DFT results

Compound	System	Method	Remark	Result
conversion of adsorbed Al(CH₃)₂ and adsorbed RuF₅ into adsorbed Al(CH₃)₂F and adsorbed RuF₄ on Al/Ru-terminated RuAl(110)	-	harmonic transition-state theory on r2SCAN+rVV10//rev-vdW-DF2	the same calculation in rev-vdW-DF2 missed its lab check on barriers; the energy of spin polarization is rev-vdW-DF2's; the slab's lower magnetic state isn't used	log10 of the reverse rate constant in s⁻¹ at 300 °C, per site at unit coverages -1.7
the reaction IrO(MeCp)* → Ir(MeCp)* + O* on Ir(100)	-	harmonic transition-state theory on optB88-vdW//rev-vdW-DF2	the same calculation in rev-vdW-DF2 missed its lab check on barriers	log10 of the reverse rate constant in s⁻¹ at 300 °C, per site at unit coverages 2.8
decomposition of SiH₃CH₃* to CH₃* + SiH₃* on t-MoSi₂(112) with Si termination and a precoverage of 6.5 Br/nm²	supercell area of 1.24 nm²	harmonic transition-state theory on rev-vdW-DF2	this method missed its lab check on clean surfaces' barriers; the surface itself rearranges; the layer rearranges into a higher form than its reference, and a lower one may exist; the layer has a lower arrangement that the search missed	log10 of the reverse rate constant in s⁻¹ at 300 °C, per site at unit coverages -10.2
reaction SiH2Cl2* → SiH2Cl* + Cl* on Si-terminated PtSi(011) (axes b < a < c) precovered with 6.3 Cl per nm²	supercell area of 1.58 nm²	harmonic transition-state theory on optB88-vdW//rev-vdW-DF2	the same calculation in rev-vdW-DF2 missed its lab check on clean surfaces' barriers; the layer rearranges into a higher form than its reference, and a lower one may exist; the surface itself rearranges; the barrier may be too high, as the path starts above the reactants' lowest state	log10 of the reverse rate constant in s⁻¹ at 300 °C, per site at unit coverages -1.3
dmbd detachment step Ru(dmbd)(CO)₃* → Ru(CO)₃* + dmbd* on Ru(0001), with dmbd remaining adsorbed	dmbd: 2,3-dimethylbutadiene	harmonic transition-state theory on RPBE//rev-vdW-DF2	a ligand is bound by another atom than usual; the path may rise further; only an estimate, as no saddle converged	log10 of the reverse rate constant in s⁻¹ at 300 °C, per site at unit coverages -1.5
NH₃* + Br* → NH₂* + HBr* on Mo(321) (6.3 Br/nm² precoverage)	supercell area of 1.11 nm²	harmonic transition-state theory on r2SCAN+rVV10//rev-vdW-DF2	the same calculation in rev-vdW-DF2 missed its lab check on clean surfaces' barriers	log10 of the reverse rate constant in s⁻¹ at 300 °C, per site at unit coverages 8.0
RuCl₂* → RuCl* + Cl* on a RuSi(110) slab (CsCl type, Ru/Si-terminated) with a preadsorbed Si coverage of 14.4 nm⁻²	supercell area of 0.97 nm²	harmonic transition-state theory on r2SCAN+rVV10//rev-vdW-DF2	the same calculation in rev-vdW-DF2 missed its lab check on clean surfaces' barriers; an adsorbed state may be short-lived; the surface itself rearranges; the saddle has no imaginary mode on a rigid slab; a lower path, on which other bonds change too, may exist	log10 of the reverse rate constant in s⁻¹ at 300 °C, per site at unit coverages 1.5
SiH₂I₂(ads) → SiH₂I(ads) + I(ads) on Si-terminated CoSi₂(111), iPr-dad-precovered at 0.7 nm⁻²	1.49 nm² cell, iPr-dad: 1,4-diisopropyl-1,4-diazabutadiene	harmonic transition-state theory on RPBE//rev-vdW-DF2	DFT didn't follow the whole path	log10 of the reverse rate constant in s⁻¹ at 300 °C, per site at unit coverages -4.3; common logarithm of the reaction probability per surface collision from the gas phase at 300 °C, layer blocking not included -13.9
reaction Zr(CH3)* + H* → Zr* + CH4* on Al-terminated D023-ZrAl3(110)	-	harmonic transition-state theory on optB88-vdW//rev-vdW-DF2	the same calculation in rev-vdW-DF2 missed its lab check on barriers; the saddle is only one stage's, and another may be higher; DFT didn't follow the whole path	log10 of the reverse rate constant in s⁻¹ at 300 °C, per site at unit coverages 9.2
reaction Ti(Cp)* → Ti* + (Cp)* on Si/Ti-terminated Ti5Si3(0001)	-	harmonic transition-state theory on r2SCAN+rVV10//rev-vdW-DF2	the same calculation in rev-vdW-DF2 missed its lab check on barriers; run without spin, with rev-vdW-DF2's change with spin added; the program warned about an electronic state	log10 of the reverse rate constant in s⁻¹ at 300 °C, per site at unit coverages 6.5
reaction Al(CH₃)₃* → Al(CH₃)₂* + CH₃* on Al/Co-terminated CoAl(110) precovered with 6.6 CO per nm²	supercell area of 0.91 nm²	harmonic transition-state theory on RPBE//rev-vdW-DF2	the layer rearranges into a higher form than its reference, and a lower one may exist; no saddle, as the path falls straight to the products; DFT didn't follow the whole path	log10 of the reverse rate constant in s⁻¹ at 300 °C, per site at unit coverages -0.3; common logarithm of the reaction probability per surface collision from the gas phase at 300 °C, layer blocking not included -18.1
fluorine transfer to the surface (SiF₄* → SiF₃* + F*) on tetragonal WSi₂(112) with Si termination and an initial Si adatom density of 14.5 nm⁻²	supercell area of 1.24 nm²	harmonic transition-state theory on r2SCAN+rVV10//rev-vdW-DF2	the same calculation in rev-vdW-DF2 missed its lab check on clean surfaces' barriers; the surface itself rearranges; an adsorbed state may be short-lived; the barrier may be far too high, as the path may not begin at the reactant's lowest pose; the search may have missed a lower arrangement of the layer; DFT didn't follow the whole path	log10 of the reverse rate constant in s⁻¹ at 300 °C, per site at unit coverages -3.6
reaction IrCp(CO)2* → Ir(cyclo[CCHCHCHCH])(CO)2* + H* on Si-terminated IrSi(011) (axes b < a < c)	-	harmonic transition-state theory on rev-vdW-DF2	this method missed its lab check on barriers; an adsorbate's ring lies on the surface, and has nearly left its metal	log10 of the reverse rate constant in s⁻¹ at 300 °C, per site at unit coverages 1.3
elementary step SiH₃Cl* → SiH₂Cl* + H* on CoSi(100) (Co/Si termination) precovered with 1.9 cyclopentadienyl (Cp) per nm²	supercell area of 1.56 nm²	harmonic transition-state theory on optB88-vdW//rev-vdW-DF2	the same calculation in rev-vdW-DF2 missed its lab check on clean surfaces' barriers	log10 of the reverse rate constant in s⁻¹ at 300 °C, per site at unit coverages 8.6; common logarithm of the reaction probability per surface collision from the gas phase at 300 °C, layer blocking not included 0.0
SiH₂Cl₂* dissociation into SiHCl₂* and H* on Si-terminated TaSi₂(10-12) with 6.5 preadsorbed I atoms per nm²	supercell area of 1.53 nm²	harmonic transition-state theory on RPBE//rev-vdW-DF2	the surface itself rearranges; the layer rearranges into a higher form than its reference, and a lower one may exist; an adsorbed state may be short-lived; the barrier may be too high, as the path starts above the reactants' lowest state; the search may have missed a lower arrangement of the layer	log10 of the reverse rate constant in s⁻¹ at 300 °C, per site at unit coverages -5.9
reaction Al(CH₃CH(CH₂)CH₃)3Cl* → Al(CH₃CH(CH₂)CH₃)3* + Cl* on Al/Cu-terminated η2-CuAl(001) (axes b < c < a)	-	harmonic transition-state theory on rev-vdW-DF2	this method missed its lab check on barriers; a pose with a barely broken bond is lower	log10 of the reverse rate constant in s⁻¹ at 300 °C, per site at unit coverages 6.3